DFT results

formula & symmetry & theory & result \\
\hline
Ag2Sn3 & P63/mmc & DFT (PBEsol) & V/N 23.8 Å3/atom \\
CaSiS3 & Pm-3m & DFT (PBEsol) & E_form -0.86 eV atom⁻¹ \\